When the (10-10) facet of Ti2VCN2 (space group P-3m1) (5.2 Å film) is calculated with vdW-DF-cx (remark: doubtful), the electronic DOS in a window of about ±0.2 eV centered on the Fermi energy is 0.718 states/eV per atom.
We ran PBEsol on the (100) facet of PdNiGe2 (space group Pmn2_1) (3.5 Å film) and found that its electronic DOS in a window of about ±0.2 eV centered on the Fermi energy is 0.594 states/eV per atom.
We ran WC on the (10-11) facet of Ba2P (space group R-3m) (15.6 Å film) and found that its electronic DOS in a window of about ±0.2 eV centered on the Fermi energy is 0.502 states/eV per atom.
When a film, in (001) orientation, of ScAg2 (about 14 Å thick, with Cu for the outermost Ag) is calculated with PBE, the electronic DOS in a window of about ±0.2 eV centered on the Fermi energy is 0.780 states/eV per atom.
We ran r2SCAN on the (11-20) surface of AgCu (space group P3m1) (4.1 Å film) and found that its electronic DOS in a window of about ±0.2 eV centered on the Fermi energy is 0.266 states/eV per atom.
We ran PBEsol on the (100) facet of Y2AlSi2 (space group Immm) (6.1 Å film) (remark: doubtful) and found that its electronic DOS in a window of about ±0.2 eV centered on the Fermi energy is 0.706 states/eV per atom.
When the (110) facet of Al2CoCu (space group P4/mmm) (6.0 Å film) is calculated with r2SCAN, the electronic DOS in a window of about ±0.2 eV centered on the Fermi energy is 0.591 states/eV per atom.
When the (11-20) surface of NiAs-type PtBi (space group P63/mmc) (4.4 Å film) is calculated with PBEsol (remark: doubtful), the electronic DOS in a window of about ±0.2 eV centered on the Fermi energy is 0.466 states/eV per atom.
We ran PBEsol on the (110) facet of TaNbP2 (space group Pmm2) (8.2 Å film) and found that its electronic DOS in a window of about ±0.2 eV centered on the Fermi energy is 0.409 states/eV per atom.
We ran LDA on a nanosheet of Hf4SeS3Te4 (space group P3m1) (2 layers) and found that its electronic DOS in a window of about ±0.2 eV centered on the Fermi energy is 0.193 states/eV per atom.
We ran PBEsol on a film, in (001) orientation, of NiO (about 8 Å thick, with Mg for the outermost Ni) and found that its electronic DOS in a window of about ±0.2 eV centered on the Fermi energy is 0.182 states/eV per atom, its spin polarization ratio near the Fermi energy is -4.53 % and its maximum site-projected spin moment is 1.460 Bohr magnetons.
We ran r2SCAN+rVV10 on the (001) facet of B20 ReSi (7.1 Å film) and found that its electronic DOS in a window of about ±0.2 eV centered on the Fermi energy is 0.677 states/eV per atom.
We ran PBE on the (111) facet of fluorite-type TiH2 (7.7 Å film) and found that its electronic DOS in a window of about ±0.2 eV centered on the Fermi energy is 0.760 states/eV per atom.
When the (101) surface of Zr2Fe (space group I4/mcm) (10.4 Å film) is calculated with r2SCAN, the electronic DOS in a window of about ±0.2 eV centered on the Fermi energy is 1.065 states/eV per atom.
When the (001) facet of Ta2NbC3 (space group Immm) (14.1 Å film) is calculated with PBEsol, the electronic DOS in a window of about ±0.2 eV centered on the Fermi energy is 0.413 states/eV per atom.
When the (110) surface of AuAgZn2 (space group Fm-3m) (8.8 Å film) is calculated with WC, the electronic DOS in a window of about ±0.2 eV centered on the Fermi energy is 0.297 states/eV per atom.
When the (010) facet of ZrTi5N6 (space group C2/m) (4.6 Å film) is calculated with LDA, the electronic DOS in a window of about ±0.2 eV centered on the Fermi energy is 0.493 states/eV per atom.
When the (110) facet of LiMg2Ag (space group Fm-3m) (9.4 Å film) is calculated with PBE, the electronic DOS in a window of about ±0.2 eV centered on the Fermi energy is 0.438 states/eV per atom.
When the (100) facet of rutile MoO2 (11.7 Å film) is calculated with AM05, the electronic DOS in a window of about ±0.2 eV centered on the Fermi energy is 0.677 states/eV per atom, the spin polarization ratio near the Fermi energy is -3.71 % and the maximum site-projected spin moment is 0.924 Bohr magnetons.
When the (100) facet of Pd2GeSi (space group Pmn2_1) (5.2 Å film) is calculated with LDA, the electronic DOS in a window of about ±0.2 eV centered on the Fermi energy is 0.375 states/eV per atom.
When fcc Cu is calculated with r2SCAN+rVV10, the electronic DOS in a window of about ±0.2 eV centered on the Fermi energy is 0.284 states/eV per atom and the mean Fermi speed is 11.38 10⁵ m/s.
We ran PBEsol on the (110) facet of L10 CoPt (9.4 Å film) and found that its electronic DOS in a window of about ±0.2 eV centered on the Fermi energy is 1.415 states/eV per atom, its spin polarization ratio near the Fermi energy is -67.44 % and its maximum site-projected spin moment is 2.009 Bohr magnetons.
When a nanosheet of HfTeS2 (space group P2_1/m) (1 layer) is calculated with vdW-DF-cx (remark: doubtful), the electronic DOS in a window of about ±0.2 eV centered on the Fermi energy is 0.132 states/eV per atom.
We ran PBE on the (100) facet of Fe2CoNi (space group I-4m2) (5.3 Å film) and found that its electronic DOS in a window of about ±0.2 eV centered on the Fermi energy is 1.125 states/eV per atom, its spin polarization ratio near the Fermi energy is -64.67 % and its maximum site-projected spin moment is 2.947 Bohr magnetons.
When a nanosheet of NbSe2 (space group P6_3/mmc) (3 layers) is calculated with LDA, the electronic DOS in a window of about ±0.2 eV centered on the Fermi energy is 0.869 states/eV per atom.
When a nanosheet of TaS2 (space group R-3m) (2 layers) is calculated with LDA+SOC, the electronic DOS in a window of about ±0.2 eV centered on the Fermi energy is 0.515 states/eV per atom.
When TaNbN2 (space group P-6m2) is calculated with PBE, the electronic DOS in a window of about ±0.2 eV centered on the Fermi energy is 0.070 states/eV per atom.
When the (100) facet of TiNbGe2Si2 (space group C2) (4.3 Å film) is calculated with PBEsol, the electronic DOS in a window of about ±0.2 eV centered on the Fermi energy is 0.505 states/eV per atom.
We ran LDA (VWN) on the (111) facet of Co3Fe (space group Pm-3m) (6.0 Å film) and found that its electronic DOS in a window of about ±0.2 eV centered on the Fermi energy is 1.113 states/eV per atom, its spin polarization ratio near the Fermi energy is -47.65 % and its maximum site-projected spin moment is 2.624 Bohr magnetons.
We ran PBE on the (010) surface of ZrTi2FeNi2 (space group P21/m) (6.2 Å film) (remark: doubtful) and found that its electronic DOS in a window of about ±0.2 eV centered on the Fermi energy is 0.835 states/eV per atom.
When the (0001) facet of Cu2ZrP2 (space group P-3m1) (18.2 Å film) is calculated with PBEsol, the electronic DOS in a window of about ±0.2 eV centered on the Fermi energy is 0.167 states/eV per atom.
We ran PBE on Fe2SeTe (space group Pmmn) and found that its electronic DOS in a window of about ±0.2 eV centered on the Fermi energy is 0.974 states/eV per atom, its spin polarization ratio near the Fermi energy is -22.05 % and its maximum site-projected spin moment is 1.607 Bohr magnetons.